Computed values

r2SCAN predicts that SrYPt2P2 (P-3m1) has a nearest neighbours (Pt–P) of 2.38 Å, a nearest neighbours (Y–Pt) of 3.05 Å and a nearest neighbours (Sr–P) of 3.25 Å.
r2SCAN+U predicts that MnPdRuO6 (C2/c) has a volume of 10.5 Å³/atom.
r2SCAN predicts that Mn3Ni4Ge4 (Immm) has a volume of 13.7 Å³/atom.
r2SCAN gives LaMg11Ag (C2/m) a shear modulus of 31.2 GPa, a Young's modulus of 75.6 GPa, a Poisson ratio of 0.21, a density of 2.82 g/cm³, a hydrostatic bulk modulus of 43.4 GPa and a universal anisotropy index of 0.22.
r2SCAN gives Ba3PbTa2O9 (P-3m1) an electron mass (in the ab plane) of 3.5 m_e and an electron mass (along c) of 4.6 m_e.
r2SCAN gives ZrNi4 (C2/m) a states at the Fermi level of 0.90 per eV per atom.
r2SCAN gives Hf2Zn3Ga3 (Pmmm) a nearest neighbours (Zn–Ga) of 2.78 Å and a nearest neighbours (Hf–Ga) of 2.81 Å.
r2SCAN predicts that SrPtAuSn2 (P4/nmm) has a plasma frequency of 4.94 eV, a rms Fermi velocity of 7.52 ×10⁵ m/s, a resistivity times mean free path of 15.8 ×10⁻¹⁶ Ω m², a lowest plasma frequency of 3.92 eV, a highest plasma frequency of 5.38 eV and a resistivity times mean free path along best axis of 13.3 ×10⁻¹⁶ Ω m².